monoclinic Y<sub>6</sub>Sb<sub>5</sub>S [C2/m]
functional: DFT-r2SCAN
formation energy: -1.54 eV/atom

NbWCu2Rh2 [Imm2, No. 44]
functional: TM
remark: doubtful: it includes the strain energy of another functional's geometry
formation energy: 0.05 eV/atom

tetragonal La<sub>2</sub>MnRu<sub>3</sub>As<sub>4</sub> [P-4m2]
functional: SevenNet-0 (machine-learned potential)
formation energy: -0.70 eV/atom

orthorhombic TiNi<sub>6</sub>Al [Pmm2]
functional: DFT (LDA)
remark: doubtful: it includes the strain energy of another functional's geometry
formation energy: -0.43 eV/atom

tetragonal Ag<sub>7</sub>Cu [I4/mmm]
functional: vdW-DF3-opt2
formation energy: 0.04 eV/atom

Al3As2Sb [Immm]
functional: SCAN
remark: doubtful: it includes the strain energy of another functional's geometry
formation energy: -0.14 eV/atom

PdPt6 [R-3m]
functional: MS-PBEl
remark: doubtful: it includes the strain energy of another functional's geometry
formation energy: 0.10 eV/atom

monoclinic Pd<sub>3</sub>TaTeSe<sub>7</sub> [Pm]
functional: HSE06+D3(BJ)
formation energy: -0.45 eV/atom

Ti2TaMoCu2 [P4mm, No. 99]
functional: DFT-PBEsol
formation energy: -0.15 eV/atom

Ga3TiSn2N2 [P3m1]
functional: DFT-HSE06
formation energy: -0.18 eV/atom

tetragonal AZTS (Ag<sub>2</sub>ZnSnS<sub>4</sub>) [P-42c]
functional: LAK
remark: doubtful: it includes the strain energy of another functional's geometry
formation energy: -0.60 eV/atom

rhombohedral CdGa<sub>2</sub>AsPO<sub>7</sub> [R3]
functional: DFT-PBEsol
formation energy: -1.59 eV/atom

tetragonal Ba<sub>2</sub>TiNbO<sub>6</sub> [P4/mmm]
functional: AM05
formation energy: -3.15 eV/atom

tetragonal CoPd<sub>4</sub>Ga<sub>5</sub> [P4/mmm]
functional: MS-B86bl
remark: doubtful: it includes the strain energy of another functional's geometry
formation energy: -0.56 eV/atom

ZnTaNi2 [P4/mmm]
functional: DFT-r2SCAN
formation energy: -0.22 eV/atom

rhombohedral CH<sub>6</sub>F<sub>6</sub>N<sub>3</sub>P [R-3m]
functional: r2SCAN+D4
formation energy: -1.47 eV/atom

In2Au2Sn3 [I4/mmm]
functional: DFT-r2SCAN
remark: doubtful: it includes the strain energy of another functional's geometry
formation energy: 0.05 eV/atom

Ni8N [P42/mnm]
functional: DFT-r2SCAN
remark: doubtful
formation energy: 0.12 eV/atom

trigonal Ba<sub>3</sub>Ga<sub>3</sub>Si<sub>2</sub>SbO<sub>14</sub> [P321]
functional: DFT-r2SCAN
formation energy: -2.73 eV/atom

Zr3Ga4 [Immm]
functional: DFT-r2SCAN
formation energy: -0.67 eV/atom

LiAlSe2 (lithium aluminum selenide) [I-42d]
functional: PET-MAD-S 1.6 (machine-learned potential)
formation energy: -1.27 eV/atom

Sn3SSeTe [C2/m], C2 chemical order, 57% hetero-pairs
functional: DFT-r2SCAN
remark: doubtful: the cell's symmetry or starting geometry may have kept it from a lower structure
formation energy: -0.34 eV/atom

monoclinic Ag<sub>2</sub>HgSiS<sub>3</sub>Se [Cm]
functional: DFT-PBEsol
formation energy: -0.32 eV/atom

SbInO3 [Pnma]
functional: DFT-r2SCAN
formation energy: -1.56 eV/atom

In3AlNAs3 [R3m]
functional: MACE-MPA-0 (machine-learned potential)
formation energy: -0.04 eV/atom

tetragonal Sr<sub>2</sub>AgBi [P4/mmm], starting from P4/mmm structure 1
functional: rSCAN
remark: doubtful: it includes the strain energy of another functional's geometry
formation energy: -0.60 eV/atom

trigonal NiAuAgIn<sub>2</sub> [P3m1]
functional: WC
remark: doubtful: it includes the strain energy of another functional's geometry
formation energy: -0.07 eV/atom

cubic LaCu<sub>5</sub> [F-43m]
functional: vdW-DF-C09
formation energy: -0.10 eV/atom
observed: LaCu5 (P6/mmm): formation enthalpy = -75.7 kJ/mol (298 K)

monoclinic BiSb<sub>3</sub>Te<sub>6</sub> [C2/m], C2/m-ordered, unlike-pair fraction 37%
functional: DFT-r2SCAN
remark: doubtful: it includes the strain energy of another functional's geometry
formation energy: 0.02 eV/atom

Au2Cu4Sn3 [C2/m]
functional: PET-OMAD-S (machine-learned potential)
formation energy: -0.04 eV/atom

orthorhombic VTi<sub>2</sub>NbO<sub>8</sub> [Cmm2]
functional: DFT-r2SCAN
formation energy: -3.09 eV/atom

hexagonal Ti<sub>2</sub>ScN [P6<sub>3</sub>/mmc]
functional: rMS-RPBEl
remark: doubtful: it includes the strain energy of another functional's geometry
formation energy: -0.78 eV/atom